When Ga substituting for Sn (site 2 of 2) in NbMoSn2S8 in Pmm2 (1 in 4) is calculated with SevenNet-0 (machine-learned potential) (remark: doubtful: it includes the strain energy of another functional's geometry), the substitution energy E_sub is 0.0 eV.
We ran r²SCAN on Pd substituting for Cu (Pd_Cu) (12-fold site) in Cu7Al6 in R-3m (1 of 28 replaced) (remark: doubtful) and found that its substitution energy E_sub is -0.9 eV.
When Fe substituting for Ni (Fe_Ni) (site 2 of 2) in kagome-staircase Ni3V2O8 (1 of 6 replaced) is calculated with r²SCAN+rVV10, the substitution energy E_sub is -0.3 eV.
We ran PBEsol on Sb substituting for Te (Sb_Te) in Ba2GeTe2F2 in P-4m2 (1 of 8 replaced) and found that its substitution energy E_sub is 1.3 eV.
When Pt substituting for Pd (Pt_Pd) in Hf2PdAg3 in P4mm (1 of 4 replaced) is calculated with r²SCAN, the substitution energy E_sub is -0.8 eV.
We ran LDA on Zn substituting for Mg (Zn_Mg) (site 3 of 5) in Mg15Sc in P-6m2 (1 of 45 replaced) (remark: doubtful: it includes the strain energy of another functional's geometry) and found that its substitution energy E_sub is -0.1 eV.
When Te substituting for S (site 1 of 2) in SnS in P4/m (1 in 16) is calculated with rev-vdW-DF2 (remark: doubtful: it includes the strain energy of another functional's geometry), the substitution energy E_sub is 0.7 eV.
We ran optB88-vdW on In substituting for Pt (In_Pt) (site 1 of 2) in SnPt3Se8 in P-3m1 (1 of 9 replaced) (remark: doubtful: it includes the strain energy of another functional's geometry) and found that its substitution energy E_sub is -0.1 eV.
When Au substituting for Pt (site 2 of 2) in MgScPt4Si2 in Amm2 (1 in 12) is calculated with LDA (remark: doubtful: it includes the strain energy of another functional's geometry), the substitution energy E_sub is 0.9 eV.
We ran LDA on Br substituting for Se (Br_Se) (site 2 of 2) in Zn4SSe3 in I-42m (1 of 12 replaced) (remark: doubtful: it includes the strain energy of another functional's geometry) and found that its substitution energy E_sub is 1.3 eV.
When Li substituting for Zn (next to 4 Au and 4 Rh) in Rh3AuZn4 in Pmmm (1 in 16) is calculated with MACE-MPA-0 (machine-learned potential), the substitution energy E_sub is 0.0 eV.
When Bi substituting for Ge in Sc3GeS2 in P-3m1 (1 in 4) is calculated with SOGGA (remark: doubtful: it includes the strain energy of another functional's geometry), the substitution energy E_sub is 0.7 eV.
When Al substituting for Ge (Al_Ge) (site 5 of 6) in Sn5Ge6Si5 in P1 (1 of 12 replaced) is calculated with PBEsol, the substitution energy E_sub is 0.1 eV.
We ran SevenNet-l3i5 (machine-learned potential) on Cu substituting for Mg (Cu_Mg) (4-fold site) in Mg2Ge3O8 in P63mc (1 of 4 replaced) and found that its substitution energy E_sub is 5.1 eV.
We ran r²SCAN-L on vanadium substituting for Ni (8-fold site) in Ni5Si3 in P63/mcm (1 of 20 replaced) (remark: doubtful: it includes the strain energy of another functional's geometry) and found that its substitution energy E_sub is 0.5 eV.
We ran r²SCAN+D3(BJ)-ATM on Ga substituting for Zn (Ga_Zn) in ZnSiO3 ilmenite (1 of 8 replaced) and found that its substitution energy E_sub is 2.1 eV.